Within PBE, NbC (space group Fm-3m) (on the lattice of HfC) is found to have an average nearest-neighbor distance of 2.329 Å and an average distance from the Nb site to its 6 nearest neighbors of 2.329 Å.

rhombohedral ordered Mg0.5Zn0.5O (space group R-3m) ([11-20]–[1-100] shear strain: +2.4%) was studied in PBE, where its average nearest-neighbor distance equals 2.125 Å, its shortest center-to-vertex distance in the Mg coordination polyhedron equals 2.108 Å and its longest Mg–X distance (X = first-shell neighbor) equals 2.155 Å.

Within r2SCAN, monoclinic Ge4 Ni7 Pd1 Si4 (space group Pm) (+1.6% [001] uniaxial strain, lateral dimensions fixed) is found to have an average nearest-neighbor distance of 2.312 Å, a shortest center-to-vertex distance in the Si coordination polyhedron of 2.253 Å and a longest Si–X distance (X = first-shell neighbor) of 2.838 Å.

Mn5Si3 (space group P63/mcm) (+3% biaxial strain in the (0001) plane, other dimensions held) was studied in PBEsol, where its average nearest-neighbor distance equals 2.326 Å, its shortest center-to-vertex distance in the Si coordination polyhedron equals 2.346 Å and its longest Si–X distance (X = first-shell neighbor) equals 2.709 Å.

rhombohedral intermetallic Ba3Ag2 (space group R-3) (+2% [11-20] uniaxial strain, lateral dimensions fixed) was studied in PBEsol, where its average nearest-neighbor distance equals 3.233 Å, its shortest center-to-vertex distance in the Ba coordination polyhedron equals 3.379 Å and its longest Ba–X distance (X = first-shell neighbor) equals 4.056 Å.

Within rev-vdW-DF2, a free-standing 2D crystal of ordered SnSe0.5Te0.5 (in the Ge2SeTe lattice) is found to have an average nearest-neighbor distance of 2.882 Å, a vertical height h between the lowest and highest atoms of 9.253 Å and a Sn-site bond distance averaged over the first neighbor shell of 2.920 Å.

Within PBEsol, α-Zn3P2 (+2% biaxial (100) strain at constant perpendicular cell length) is found to have an average nearest-neighbor distance of 2.360 Å, a shortest center-to-vertex distance in the Zn coordination polyhedron of 2.322 Å and a longest Zn–X distance (X = first-shell neighbor) of 2.612 Å.

monoclinic ordered SnS0.6Se1.4 (space group Cm) ([010]–[100] shear strain: +1.2%) was studied in PBE+D3(BJ), where its average nearest-neighbor distance equals 2.650 Å, its shortest center-to-vertex distance in the Sn coordination polyhedron equals 2.599 Å and its longest Sn–X distance (X = first-shell neighbor) equals 2.744 Å.

Within PBE, Ni4In3Al3 (space group P2/m) (+2.4% uniaxial strain along [100], other dimensions held) is found to have an average nearest-neighbor distance of 2.496 Å, a shortest center-to-vertex distance in the Ni coordination polyhedron of 2.413 Å and a longest Ni–X distance (X = first-shell neighbor) of 2.834 Å.

Within LDA, rhombohedral ordered Sn0.2Si0.8C (space group R3m) (+2.4% biaxial (10-10) strain at constant perpendicular cell length) is found to have an average nearest-neighbor distance of 1.926 Å, a shortest center-to-vertex distance in the C coordination polyhedron of 1.870 Å and a longest C–X distance (X = first-shell neighbor) of 2.069 Å.

Within PBE, monoclinic ordered Hg0.375Zn0.625O (space group Pm) (in the Cd3Zn5O8 lattice) is found to have an average nearest-neighbor distance of 2.025 Å and an average distance from the Hg site to its 4 nearest neighbors of 2.266 Å.

A sheet of Ge2NCl (-1% biaxial strain in its plane) was studied in PBE, where its average nearest-neighbor distance equals 2.139 Å, its vertical height h between the lowest and highest atoms equals 6.620 Å, its shortest center-to-vertex distance in the Cl coordination polyhedron equals 2.492 Å and its longest Cl–X distance (X = first-shell neighbor) equals 2.492 Å.

orthorhombic iridium nickel silicide (IrNiSi2) (space group Pmn21) ([100]–[001] shear strain: +0.75%) was studied in r2SCAN, where its average nearest-neighbor distance equals 2.350 Å, its shortest center-to-vertex distance in the Ir coordination polyhedron equals 2.345 Å and its longest Ir–X distance (X = first-shell neighbor) equals 2.907 Å.

A sheet of NbS2 (on the lattice of MoS2) was studied in PBEsol, where its average nearest-neighbor distance equals 2.427 Å, its vertical height h between the lowest and highest atoms equals 3.227 Å and its average distance from the Nb site to its 6 nearest neighbors equals 2.427 Å.

Within PBE+D3(BJ), monoclinic Bi1 Sb1 Se1 Te2 (space group Cm) (+3% biaxial (001) strain at constant perpendicular cell length) is found to have an average nearest-neighbor distance of 2.995 Å, a shortest center-to-vertex distance in the Se coordination polyhedron of 2.870 Å and a longest Se–X distance (X = first-shell neighbor) of 3.139 Å.

Within PBE, CoPtPdNi (space group Cmmm) (+1.5% uniaxial strain along [001], other dimensions held) is found to have an average nearest-neighbor distance of 2.572 Å, a shortest center-to-vertex distance in the Pd coordination polyhedron of 2.582 Å and a longest Pd–X distance (X = first-shell neighbor) of 2.801 Å.

Within PBE, GaAs (space group P63mc) (on the lattice of InAs) is found to have an average nearest-neighbor distance of 2.676 Å and an average distance from the Ga site to its 4 nearest neighbors of 2.680 Å.

tetragonal Cd1 Ge1 S2 (space group I4/mcm) (+3.6% biaxial (001) strain at constant perpendicular cell length) was studied in rev-vdW-DF2, where its average nearest-neighbor distance equals 2.446 Å, its shortest center-to-vertex distance in the Ge coordination polyhedron equals 2.283 Å and its longest Ge–X distance (X = first-shell neighbor) equals 2.283 Å.

Within PBE+D3(BJ), hexagonal As2 Cl2 Sb1 V1 (space group P-6m2) (in the SbVAs2Br2 lattice) is found to have an average nearest-neighbor distance of 2.690 Å and an average distance from the Cl site to its 3 nearest neighbors of 2.915 Å.

Within PBE, tetragonal intermetallic Ag6ZnAl (space group P4/mmm) (in the Ag6ZnIn lattice) is found to have an average nearest-neighbor distance of 2.937 Å and an average distance from the Al site to its 12 nearest neighbors of 2.940 Å.

Within PBEsol, RbCu3S2 (space group C2/m) (on the lattice of KCu3S2) is found to have an average nearest-neighbor distance of 2.401 Å and an average distance from the Rb site to its 17 nearest neighbors of 3.498 Å.

hexagonal niobium tungsten silicide (Nb3W2Si3) (space group P63/mcm) (in the Zr3W2Si3 lattice) was studied in PBEsol, where its average nearest-neighbor distance equals 2.646 Å and its average distance from the Nb site to its 15 nearest neighbors equals 3.079 Å.

trigonal ordered In0.75Ga0.25Se0.75S0.25 (space group P3m1) ([1-100]–[0001] shear strain: +2.25%) was studied in r2SCAN+D3(BJ), where its average nearest-neighbor distance equals 2.568 Å, its shortest center-to-vertex distance in the In coordination polyhedron equals 2.533 Å and its longest In–X distance (X = first-shell neighbor) equals 2.786 Å.

Within PBEsol, triclinic Al2 Ga1 In1 O1 S5 (space group P1) (+3% biaxial (001) strain at constant perpendicular cell length) is found to have an average nearest-neighbor distance of 2.172 Å, a shortest center-to-vertex distance in the In coordination polyhedron of 2.081 Å and a longest In–X distance (X = first-shell neighbor) of 2.741 Å.

monoclinic Bi1 Sb1 Se2 Te1 (space group C2/m) (-3% [001] uniaxial strain, lateral dimensions fixed) was studied in PBE+D3(BJ), where its average nearest-neighbor distance equals 2.867 Å, its shortest center-to-vertex distance in the Te coordination polyhedron equals 3.142 Å and its longest Te–X distance (X = first-shell neighbor) equals 3.177 Å.

Within PBEsol, monoclinic ordered Hf0.25Ti0.75O2 (space group C2/m) (+4.5% biaxial (100) strain at constant perpendicular cell length) is found to have an average nearest-neighbor distance of 2.016 Å, a shortest center-to-vertex distance in the Ti coordination polyhedron of 1.992 Å and a longest Ti–X distance (X = first-shell neighbor) of 2.085 Å.

Within PBE, GaP (space group P63mc) (on the lattice of GaAs) is found to have an average nearest-neighbor distance of 2.483 Å and an average distance from the P site to its 4 nearest neighbors of 2.487 Å.

Within PBEsol, monoclinic europium scandium manganese phosphide (EuScMn4P4) (space group P2/m) (+2.4% [010] uniaxial strain, lateral dimensions fixed) is found to have an average nearest-neighbor distance of 2.342 Å, a shortest center-to-vertex distance in the P coordination polyhedron of 2.227 Å and a longest P–X distance (X = first-shell neighbor) of 2.313 Å.

Within PBEsol, Sr2ZrRuO6 (space group I4/m) (on the lattice of Sr2HfZrO6) is found to have an average nearest-neighbor distance of 2.154 Å and an average distance from the Ru site to its 6 nearest neighbors of 2.008 Å.

Within PBE, monoclinic lanthanum yttrium lutetium oxide (La2YLuO6) (space group Pm) (in the La2YScO6 lattice) is found to have an average nearest-neighbor distance of 2.188 Å and an average distance from the Lu site to its 5 nearest neighbors of 2.157 Å.

A sheet of Sn6MgZnO8 was studied in PBEsol, where its average nearest-neighbor distance equals 2.097 Å, its vertical height h between the lowest and highest atoms equals 2.403 Å, its shortest center-to-vertex distance in the O coordination polyhedron equals 1.978 Å and its longest O–X distance (X = first-shell neighbor) equals 2.249 Å.

tetragonal silver copper indium sulfide (AgCuIn2S4) (space group I-4) was studied in PBE (remark: doubtful), where its average nearest-neighbor distance equals 2.409 Å.